According to DFT (r2SCAN), CsK₂TlCl₄ (P2/m) (under biaxial strain of +2.4% in the (001) plane) has an elastic strain energy of 2.396 meV atom⁻¹ and an average in-plane stress (tensile positive) of 0.455 GPa.

At the DFT (PBEsol) level, Mg₂CdO₃ (P-3m1) (under biaxial strain of +0.8% in the (10-10) plane) shows an elastic strain energy of 1.159 meV atom⁻¹ and an average in-plane stress (tensile positive) of 2.420 GPa.

At the PET-MAD-S 1.6+D3(BJ) (machine-learned potential) level, HfZrS₄ (C2/m) (-4.5% strain along [010], no Poisson relaxation) shows an elastic strain energy of 21.59 meV atom⁻¹ and a tension-positive uniaxial stress of -6.881 GPa.

At the MACE-MPA-0 (machine-learned potential) level, TaTi₂SiC₄ (P3m1) (ε_[0001] = -1.6%, uniaxial) shows an elastic strain energy of 1.917 meV atom⁻¹ and a tension-positive uniaxial stress of -2.907 GPa.

At the DFT (r2SCAN) level, CdHfN2 (R-3m) (-0.8% biaxial strain in the (0001) plane) shows an elastic strain energy of 2.339 meV atom⁻¹ and an average in-plane stress (tensile positive) of -3.738 GPa.

According to rVV10, tetradymite (Bi₂Te₂S) (R-3m) (+2.25% shear, axes [1-100] and [0001]) has an elastic strain energy of 0.962 meV atom⁻¹ and a σ_shear of 0.397 GPa.

According to DFT (r2SCAN), InAl2P2As (I-4m2) (-3% biaxial strain in the (110) plane) has an elastic strain energy of 16.03 meV atom⁻¹ and an average in-plane stress (tensile positive) of -3.851 GPa.

According to r2SCAN+rVV10, InGa₄P₃As₂ (R3m) (+1.5% strain along [11-20], no Poisson relaxation) has an elastic strain energy of 2.251 meV atom⁻¹ and a tension-positive uniaxial stress of 2.144 GPa.

According to PET-MAD-S 1.6 (machine-learned potential), Ge₅Si (I-4m2) (under biaxial strain of -0.8% in the (001) plane) has an elastic strain energy of 1.012 meV atom⁻¹ and an average in-plane stress (tensile positive) of -0.933 GPa.

According to MS-B86bl, hexagonal cadmium(II) selenide (ε_[11-20] = -1.5%, uniaxial) has an elastic strain energy of 1.067 meV atom⁻¹ and a tension-positive uniaxial stress of -0.666 GPa.

According to DFT (PBEsol), barium hexafluorostannate (R-3m) (ε_[11-20] = -1%, uniaxial) has an elastic strain energy of 0.290 meV atom⁻¹ and a tension-positive uniaxial stress of -0.625 GPa.

According to DFT (PBEsol), Mg₂SSe (R-3m) (under biaxial strain of -3% in the (0001) plane) has an elastic strain energy of 18.26 meV atom⁻¹ and an average in-plane stress (tensile positive) of -5.130 GPa.